First-principles data

Q: What does LDA give for the (11-20) surface of SrPdNiZn (R3m, rhombohedral) (8.5 Å film) (remark: doubtful: it includes the strain energy of another functional's geometry)?
A: The surface energy is 1.4 J/m².

Task: estimate the PBEsol result for the (010) surface of Y7Pd2S2 (Imm2, orthorhombic) (22.3 Å film).
Answer: surface energy 1.5 J/m²